At the r2SCAN+U level, Cs2KMo3F12 in R-3m shows a Curie–Weiss θ of -5.8 K. At the r²SCAN level, BaCu₂F₈ in I422 shows an electronic band gap at the r2SCAN level without SOC of 1.95 eV. According to r²SCAN, Ag6InBi in P-6m2 has a hyperbolic window width of 0.00 eV and a mean ε2 over 800–2500 nm (interband only, no Drude term) of 54. According to r²SCAN, Na₄U₃TiN₈ in C2 has a calculated band gap in the presence of spin-orbit coupling of 0.34 eV.